magnesium hafnium vanadium oxide Mg2HfVO6 (space group P1, No. 1)
functional: r2SCAN+U
mean spins with what they induce (V): 1 μB

lithium nickel indium fluoride LiNiInF6 (space group P42nm, No. 102)
functional: r2SCAN+U
mean spins with what they induce (Ni): 2 μB

SrMoSiO5 (space group C2/c, No. 15)
functional: r2SCAN+U
mean spins with what they induce (Mo): 2 μB

Gd(SO4)Cl (space group P21/c, No. 14)
functional: DFT-r2SCAN
mean spins with what they induce (Gd): 7 μB